{"compound": "one CH4 molecule on free-standing monolayer h-BN with a four-atom hole (one N and its three neighbours) whose 6 rim atoms are replaced by O", "system": "at the transition state for passing through", "method": "HSE06-D3(BJ) on r2SCAN+rVV10 geometries", "calculated gap between the filled and empty levels at Γ (in a periodic sheet of 68 atoms) [eV]": 5.86}
{"compound": "an O vacancy with added NH near the interface of amorphous HfO2 on amorphous In2O3", "system": "0.6 Å into the amorphous In2O3 from interface 1", "method": "HSE", "remark": "one site in one model; the glass itself may hold the carrier; includes a wider rearrangement of the stack; this method missed its lab check", "transition level above valence band of amorphous In2O3 (+2/0) [eV]": 1.74}
{"compound": "amorphous ternary oxide containing gallium and zinc in a mole ratio of 1 to 5", "system": "O vacancy (charge +1; the missing O was bonded to 1 Ga and 2 Zn; nearest metals Zn at 1.7 Å, Zn at 1.8 Å, Ga at 2.5 Å, Zn at 2.7 Å and Zn at 2.8 Å)", "method": "HSE06 on r2SCAN geometries", "remark": "not checked against measurements; a learned potential made the glass; this form is never the stable one in HSE06", "standard deviation of the whole ESR pattern from In, Ga and H hyperfine splittings [mT]": 0.5, "standard deviation of the whole ESR pattern from In, Ga and H hyperfine splittings (without the nucleus that adds most) [mT]": 0.3, "participation ratio of the spin (as a share of a cell of about 150 atoms)": 0.049}
{"compound": "SiCl₂CH₃ dissociation into CH₃ and SiCl₂ on the Si-terminated (011) surface of IrSi (lattice axes b < a < c)", "method": "RPBE//rev-vdW-DF2", "remark": "not checked against measurements", "reaction energy (each species adsorbed separately) [eV]": -0.47}
{"compound": "amorphous carbon-doped silicon oxide (SiCOH) with a methyl/Si molar ratio of two thirds (represented by Si₂₇C₁₈O₄₅H₅₄)", "system": "one HCl molecule, at the bottleneck of one simulation cell, centered 1.96 Å from the nearest atom of the unperturbed glass, shortest guest–host contact H···O 1.91 Å", "method": "r2SCAN+rVV10", "remark": "not checked against measurements; the glass is a bond-switching model; a lower path may be missing", "barrier to permeation (highest point of the easiest path through the glass, relative to the free gas) [eV]": -0.17, "barrier to diffusion (highest point of the easiest path through the glass, relative to the lowest site) [eV]": 0.24, "zero-point correction to the barrier to permeation [eV]": 0.06}
{"compound": "C at a subsurface interstitial site of Si-terminated C54-TiSi₂(111)", "system": "axes a < b < c, 1.5 C atoms/nm², most stable site 2.15 to 4.3 Å deep", "method": "rev-vdW-DF2", "remark": "the clean surface is partly reconstructed", "vibrational frequency of C in the fixed host (lowest of three modes) [cm⁻¹]": 321, "vibrational frequency of C in the fixed host (middle of three modes) [cm⁻¹]": 469, "vibrational frequency of C in the fixed host (highest of three modes) [cm⁻¹]": 568}
{"compound": "clean (0001) facet of Ru", "system": "(cyclopentadienyl)tris(dimethylamido)hafnium adsorbed on a full inhibitor layer of hexafluoroacetylacetone (enol) (bound by Hhfac → C5HO2F6* + ½ H2; 2.5 per nm²), lateral cell area 1.57 nm², under 10 Pa of gas", "method": "transition-state theory on optB88-vdW//r2SCAN+rVV10", "remark": "not checked against measurements; with estimated vibrations", "log10 of the equilibrium fractional coverage by the intact molecule, ignoring reactions (250 °C)": -6.0}
{"compound": "gas-phase dissociative ionization e⁻ + RhCp(CO)(PF3) → RhCp(PF3) + CO⁺ + 2 e⁻", "method": "r2SCAN-D4//ωB97X-D3(BJ)", "remark": "not checked against measurements; a ground state's spin is unsure", "thermochemical threshold energy at 0 K [eV]": 16.56}
{"compound": "m-zirconia", "system": "Hᵢ–Fᵢ, charge state +1, C1 symmetry", "method": "PBEsol at r2SCAN's lattice", "bond length H-O (at the defect) [Å]": 0.991, "distance H···O (to the nearest acceptor that the defect's H faces) [Å]": 1.797, "bond length F-O (the shortest at the defect) [Å]": 2.185}
{"compound": "solid Ta(C9H20N3)(NMe2)4 (C9H20N3 has SMILES CCN=C([N-]C(C)(C)C)N(C)C)", "system": "molecular crystal, space group P21/c, 4 formula units per primitive cell", "method": "rev-vdW-DF2", "remark": "this method missed its lab check on differences between like compounds; melting and decomposition are ignored; this method overstates metal-organics' vapor pressures, on average over tenfold; this functional's sublimation energies depend on the pseudopotentials", "log10 of the vapor pressure in Pa (25 °C)": -4.8, "log10 of the vapor pressure in Pa (125 °C)": 0.6, "log10 of the vapor pressure in Pa (175 °C)": 2.4, "log10 of the vapor pressure in Pa (225 °C)": 3.8, "sublimation temperature at a vapor pressure of 1 Torr [K]": 441}
{"compound": "aqueous-phase complexation reaction Hf(OH)₄(H₂O)₂ + C₃H₇NO₂ ⇌ Hf(C₃H₆NO₂)(OH)₃(H₂O) + 2 H₂O", "system": "ligand, in any protonation state: L-alaninate", "method": "r2SCAN-D4/SMD//B3LYP-D4 with 12 explicit outer waters", "remark": "not checked against measurements, and ωB97M-V/SMD's mean absolute error on binding constants is 1.8 log units", "log10 of the equilibrium constant at 25 °C": 0.2}
{"compound": "gaseous IrH2Cl(CO)3", "method": "ωB97X-D3(BJ)", "dipole moment [D]": 4.13}
{"compound": "dissociation of SnCl₃(OAc) into SnCl₂(OAc) and Cl in the gas phase", "method": "B2GP-PLYP-D3(BJ)//ωB97X-D3(BJ)", "remark": "not checked against measurements", "bond dissociation energy at 0 K [eV]": 3.47}
{"compound": "Si(001)-(2×1):Cl with rebonded SB steps", "system": "reaction SiH3(g) + Cl* → SiH3Cl(g) (abstraction by a radical) at a surface Si atom that is rebonded to a step, in-plane supercell area 4.73 nm²", "method": "r2SCAN+rVV10", "remark": "an electron probably moves on adsorption; the surface has already gained unpaired spins", "zero-point correction to the activation barrier (from the adsorbed state) [eV]": -0.03, "zero-point correction to the adsorption energy before reaction [eV]": 0.15}
{"compound": "gas-phase dissociative electron attachment e⁻ + SiH(NMe2)3 → Si(NMe2)3⁻ + H", "method": "ωB97M-V//ωB97X-D3(BJ)", "remark": "not checked against measurements", "thermochemical threshold energy at 0 K [eV]": 2.93}
{"compound": "GaN in the flat-layer P6_3/mmc-type hexagonal structure (planarity imposed), with Ca on 25% and Ti on 25% of cation sites", "system": "stress-free, Ga₂₄Ca₁₂Ti₁₂N₄₈ SQS supercell, one configuration", "method": "r2SCAN+rVV10", "effective coordination number of Ga": 3.9, "mean bond length of Ga [Å]": 1.995, "effective coordination number of Ca": 4.8, "mean bond length of Ca [Å]": 2.310, "effective coordination number of Ti": 4.1, "mean bond length of Ti [Å]": 1.973}
{"compound": "amorphous SiO₂ surface model (OH coverage = 4.1 nm⁻²)", "system": "band of the Si-O stretch of O bonded to Hf and Si (mixed with the symmetric Hf-O stretch of O bonded to Hf and Si; motion of the slab's own bonds; the higher in wavenumber of 2 such; one mode per cell) at the reacting site before the step O-H* + (O)2HfCl2* → (O)3HfCl* + HCl (earlier: HfCl4 binds at O-H and loses Cl as HCl, then the grafted group loses Cl as HCl to another O-H), 1.5 nm² per periodic cell", "method": "r2SCAN+rVV10", "remark": "such values missed their lab check in r2SCAN+rVV10; one small patch, and a learned potential made the glass", "harmonic wavenumber [cm-1]": 1122, "harmonic wavenumber with D in place of H [cm-1]": 1121}
{"compound": "amorphous oxide with a metal composition of In:Ga:Zn = 2:1:2", "system": "O atom (bonded to 2 In, 1 Ga and 1 Zn; 3.09 Å from the defect) at an O vacancy (charge 0; the missing O was bonded to 3 In; nearest metals In at 1.8 Å, In at 1.9 Å, In at 2.5 Å, In at 3.2 Å and Zn at 3.5 Å)", "method": "r²SCAN", "remark": "not checked against measurements; a learned potential made the glass; with the core hole its sign may differ", "initial-state O 1s binding-energy shift (relative to its element's mean in the defect-free film) [eV]": 0.37, "initial-state O 1s binding-energy shift (relative to the same atom without the defect) [eV]": -0.01}
{"compound": "the reaction Ti(NH3)Br4* → TiBr4* + NH3* on N/Ti-terminated TiN(100)", "method": "RPBE//rev-vdW-DF2", "remark": "this method puts whole depositions too far uphill", "reaction energy (each species adsorbed separately) [eV]": 0.11}
{"compound": "gas-phase reaction [La(NHtBu)3]2 → 2 La(NHtBu)3", "method": "a collision-limit estimate on r2SCAN-D4//PBE0-D3(BJ)", "remark": "not checked against measurements", "log10 of an upper bound on the high-pressure rate constant in s⁻¹ (200 °C)": -2.2, "log10 of an upper bound on the high-pressure rate constant in s⁻¹ (300 °C)": 1.7, "log10 of an upper bound on the high-pressure rate constant in s⁻¹ (400 °C)": 4.4}
{"compound": "the gas-phase ion-pair formation e⁻ + PH2(OMe) → PH2⁻ + OCH3⁺ (rearranged) + e⁻", "method": "ωB97M-V//ωB97X-D3(BJ)", "remark": "not checked against measurements", "thermochemical threshold energy at 0 K [eV]": 9.32}
{"compound": "rearranged form of amorphous InGaZnO4 with OH", "system": "recoil ejection of OH from the surface, single trajectory, recoil energy 5.413 eV, whole OH group kicked along the outward surface normal, 1 O–Ga bond to the surface, group's O atom 1.33 Å below the topmost atom, 1.16 nm² cell, 0 K", "method": "r2SCAN molecular dynamics", "remark": "a learned potential made the glass", "gain in potential energy (at 7.06 fs) [eV]": 0.89, "gain in potential energy (at 15.08 fs) [eV]": 2.15, "gain in potential energy (at 24.05 fs) [eV]": 3.13, "gain in potential energy (at 36.05 fs) [eV]": 3.87, "gain in potential energy (at 51.05 fs) [eV]": 4.25, "gain in potential energy (at 69.05 fs) [eV]": 4.55}
{"compound": "bare W(110)", "system": "reaction SiH(NMe2)3 → Si(NMe2)3* + H* (SiH(NMe2)3 = tris(dimethylamino)silane) at a full inhibitor layer of butanethiol (bound by BuSH → C4H9* + S* + ½ H2; 2.7 per nm²), less one molecule per cell,, 1.48 nm² cell", "method": "rev-vdW-DF2//r2SCAN+rVV10", "remark": "not checked against measurements; the inhibitors move aside, over an unknown barrier", "reaction energy (from the separated reactants to the adsorbed products) [eV]": -1.84}
{"compound": "the aqueous cleavage of the Si-H bond of SiH(SiH3)2-H (a cluster model of silicon) by F⁻", "system": "1 further explicit water, etchant at 1 mol/L, associative path", "method": "LC-ωPBE-D3(BJ)/SMD//B3LYP-D4", "remark": "this method missed its lab check; with so few waters the separated reactants lie too high, so the etchant seems too reactive", "Gibbs energy barrier at 25 °C (largest rise from the reactants or any minimum reached first) [kJ/mol]": 83.2, "log10 of the Eyring rate per bond in s⁻¹ (25 °C, 1 mol/L of etchant)": -1.8}